We ran PBEsol on Fe substituting for Re in Re2B [I4/mcm] (1 in 16) and found that its average DOS within approximately ±0.4 eV of the Fermi level is 0.525 states/eV per atom. We ran PBE+D3(BJ) on WMo2VS8 [Cm, no. 8] (remark: doubtful) and found that its average DOS within approximately ±0.4 eV of the Fermi level is 0.244 states/eV per atom. We ran r²SCAN on a Sb_i[0] center in GeSb2SeTe3 [R3m, no. 160] (28 atoms per supercell) and found that its average DOS within approximately ±0.4 eV of the Fermi level is 0.405 states/eV per atom. When Nb2O3Se [P3m1] (under -3% of biaxial strain in the (0001) plane (on the ordered crystal's own axes)) is calculated with LDA (VWN) (remark: doubtful), the average DOS within approximately ±0.4 eV of the Fermi level is 0.774 states/eV per atom. We ran PBEsol on a neutral vanadium-on-nickel antisite defect in Pt2Mo-type VNi2 (27 atoms per supercell) and found that its average DOS within approximately ±0.4 eV of the Fermi level is 0.946 states/eV per atom. We ran LDA on cubic perovskite SrNbO3 [Pm-3m, no. 221] and found that its average DOS within approximately ±0.4 eV of the Fermi level is 0.243 states/eV per atom, its Hill-averaged shear modulus G_H is 96.08 GPa, its Hill-averaged Young's modulus is 250.1 GPa, its elastic stiffness constant C11 is 430.1 GPa, its elastic stiffness constant C12 is 99.42 GPa and its elastic stiffness constant C44 is 65.72 GPa. When C substituting for N (next to 6 Ti) in HfZr2Ti2N5 [R-3m] (20% C) is calculated with PBEsol, the average DOS within approximately ±0.4 eV of the Fermi level is 0.324 states/eV per atom. We ran PBEsol on a Vac_Ta[0] center in C15 TaV2 [Fd-3m, no. 227] (24 atoms per supercell) (remark: doubtful) and found that its average DOS within approximately ±0.4 eV of the Fermi level is 1.210 states/eV per atom. When a C_N center in W2AlN [P63/mmc, no. 194] (substituted fraction x = 1/8) is calculated with r²SCAN, the average DOS within approximately ±0.4 eV of the Fermi level is 0.519 states/eV per atom. We ran LDA on a Ta_Ti center in ordered Hf0.5Ti0.5Si [Pmc21, no. 26] (dopant: Ta, 25%) (remark: doubtful: the average over energy may be far from the value at the Fermi level itself, and can even change the other way) and found that its average DOS within approximately ±0.4 eV of the Fermi level is 0.378 states/eV per atom. We ran PBEsol on a V_Hf[0] center (next to 4 I and 4 Si) in Hf2Si2PI [P4mm, no. 99] (24 atoms per supercell) and found that its average DOS within approximately ±0.4 eV of the Fermi level is 0.323 states/eV per atom. We ran PBE on Ga4P3N [P-43m, no. 215] (remark: doubtful) and found that its average DOS within approximately ±0.4 eV of the Fermi level is 0.037 states/eV per atom.